Q: What does TASK give for P on Si's site with added H near the interface of SiO2 on Si0.75Ge0.25(001) strained to Si (z = 3.5 Å into Si0.75Ge0.25, with z = 0 at interface 1) (remark: one site in one model; a metastable level in HSE06; the passivant doesn't stay bonded at the defect; the same calculation in HSE06 missed its lab check)?
A: The defect transition level (+2/+1) above EV of Si0.75Ge0.25 is 0.06 eV.